ωB97M-V/SMD//B3LYP-D4 with no outer waters predicts that aqueous-phase [Ni(C3H4N2)(OH)(H2O)4]+ (octahedral, triplet, ligand bound by 1 ring N, protonated at ring N; ligand, in any protonation state: imidazole) has a Wiberg bond order from Ni to the ligand's ring N of 0.22, a Wiberg bond order from Ni to hydroxide of 0.25, a lowest Wiberg bond order from Ni to water of 0.13 and a highest Wiberg bond order from Ni to water of 0.15. ωB97M-V/SMD//B3LYP-D4 with no outer waters predicts that [Ni(C7H3NO4)(H2O)3] in aqueous solution (octahedral, triplet, ligand bound by 2 carboxyl O and 1 ring N; ligand, in any protonation state: dipicolinate) has a Wiberg bond order from Ni to the ligand's ring N of 0.24, a lowest Wiberg bond order from Ni to the ligand's carboxyl O of 0.16, a highest Wiberg bond order from Ni to the ligand's carboxyl O of 0.17, a lowest Wiberg bond order from Ni to water of 0.15 and a highest Wiberg bond order from Ni to water of 0.16. ωB97M-V/SMD//B3LYP-D4 with no outer waters predicts that aqueous-phase [Ni(C6H8N3O2)(H2O)3]+ (octahedral, triplet, ligand bound by 1 amine N, 1 carboxyl O and 1 ring N, protonated at ring N; ligand, in any protonation state: L-histidinate) has a Wiberg bond order from Ni to the ligand's ring N of 0.23, a Wiberg bond order from Ni to the ligand's carboxyl O of 0.19, a Wiberg bond order from Ni to the ligand's amine N of 0.23 and a Wiberg bond order from Ni to water of 0.14. ωB97M-V/SMD//B3LYP-D4 with no outer waters predicts that aqueous-phase [Ni(CHN4)(H2O)5]+ (octahedral, triplet, ligand bound by 1 ring N; ligand, in any protonation state: tetrazolate) has a Wiberg bond order from Ni to the ligand's ring N of 0.25 and a Wiberg bond order from Ni to water of 0.16.